{"compound": "planar-constrained hexagonal h-GaN with 12.5% of the cations replaced by Be and 12.5% by Sn", "system": "unstressed, disorder represented by a single Ga₃₆Be₆Sn₆N₄₈ quasirandom cell", "method": "r2SCAN", "remark": "not checked against measurements", "lattice parameter a [Å]": 3.280, "cell length c [Å]": 4.890}
{"compound": "Ruddlesden-Popper Sr5Ti4O13 with 1 La for Sr and 1 Na for Sr in 2 formula units", "system": "lowest arrangement found, stress-free, space group P1, the ideal Ruddlesden-Popper cell's axes a ≤ b", "method": "r2SCAN+rVV10", "remark": "not checked against measurements", "lattice parameter a [Å]": 3.874, "b [Å]": 3.874, "unit-cell dimension c [Å]": 36.092, "V per formula unit [Å3]": 270.80, "mean interoctahedral B–X–B bond angle [degrees]": 170.9}
{"compound": "(B, N)-codoped rock-salt MgO (2 B replacing Mg, 2 N replacing O, 16 formula units)", "system": "lowest arrangement found, stress-free, space group Cc, pseudocubic axes a ≤ b ≤ c", "method": "LDA", "remark": "not checked against measurements; the rock-salt cell is probably only metastable", "lattice parameter a [Å]": 4.168, "b [Å]": 4.187, "unit-cell dimension c [Å]": 4.189, "V per formula unit [Å3]": 18.28, "max(abs(α − 90°), abs(β − 90°), abs(γ − 90°)) [degrees]": 0.7}
{"compound": "planar-constrained hexagonal h-AlN with 8.33% of the cations replaced by Mg and 8.33% by Si", "system": "in-plane cell vectors of the wurtzite phase's (0001) plane scaled by +2% biaxial strain, one special quasi-random Al₄₀Mg₄Si₄N₄₈ cell", "method": "PBEsol", "remark": "not checked against measurements", "lattice parameter a [Å]": 3.181, "cell length c [Å]": 4.302}
{"compound": "rocksalt-structured Al₀.₇₅Sc₀.₂₅N with 8.33% of its cation sites taken by Mg and 8.33% by Hf", "system": "unstressed, disorder represented by a single Al₂₈Sc₁₂Hf₄Mg₄N₄₈ quasirandom cell", "method": "r2SCAN", "remark": "not checked against measurements", "lattice parameter a [Å]": 4.251}
{"compound": "zinc-blende-type AlN alloyed with In and Y at cation fractions of 12.5% and 12.5%, respectively", "system": "unstressed, disorder represented by a single Al₃₆In₆Y₆N₄₈ quasirandom cell", "method": "r2SCAN+rVV10", "remark": "not checked against measurements", "lattice parameter a [Å]": 4.547}
{"compound": "NaCl-type Al₀.₇₅Sc₀.₂₅N with calcium substituting for 2.08% of the cations and oxygen for 2.08% of the anions", "system": "unstressed, disorder represented by a single Al₃₅Sc₁₂CaN₄₇O quasirandom cell", "method": "LDA", "remark": "not checked against measurements", "lattice parameter a [Å]": 4.154}
{"compound": "Pca2₁ Hf₀.₂₅Zr₀.₇₅O₂ with 12.5% Al on cation sites, compensated by vacancies on 3.12% of O sites", "system": "unstressed, disorder represented by a single Zr₂₁Hf₇Al₄O₆₂ quasirandom cell", "method": "PBEsol", "remark": "not checked against measurements; a more distorted form of the stress-free polar phase is lower", "lattice parameter a [Å]": 5.222, "lattice parameter b [Å]": 5.010, "cell length c [Å]": 5.055}